First-principles data

When La3Ni2Si2 (Immm, #71) is calculated with DFT (r2SCAN), the mean Bader charge on lanthanum atoms is 1.35 e, the mean Bader charge on nickel atoms is -0.80 e and the mean Bader charge on silicon atoms is -1.23 e. We ran DFT (r2SCAN) on IrZnB (P21/m) and found that its mean Bader charge on iridium atoms is -0.55 e, its mean Bader charge on zinc atoms is 0.43 e and its mean Bader charge on boron atoms is 0.12 e. When K2PbZr3O8 (R3m, #160) is calculated with DFT (r2SCAN), the mean Bader charge on potassium atoms is 0.85 e, the mean Bader charge on lead atoms is 1.27 e, the mean Bader charge on zirconium atoms is 2.62 e and the mean Bader charge on oxygen atoms is -1.35 e. We ran DFT (r2SCAN) on RhPdGe2 (Pmn21) and found that its mean Bader charge on rhodium atoms is -0.42 e, its mean Bader charge on palladium atoms is -0.38 e and its mean Bader charge on germanium atoms is 0.40 e.